We ran r²SCAN+rVV10 shifted to the HSE06 gap on CaSn4Te5 (I4/mmm) and found that its no(589 nm) is 2.90 and its index of refraction along c at a wavelength of 589 nm is 4.97.
When C6H10MnN8O (P-1, triclinic) is calculated with r²SCAN+rVV10 shifted to the HSE06 gap, the theoretical offset of the absorption onset above the band gap is 0.27 eV, the threshold energy for direct absorption of 10 per micrometer is 4.28 eV, the linear absorption coefficient (direct transitions, 589 nm) is 0.00 per μm and the η_max of an ideal 0.5 μm thick solar cell (direct transitions only) is 6.3 %.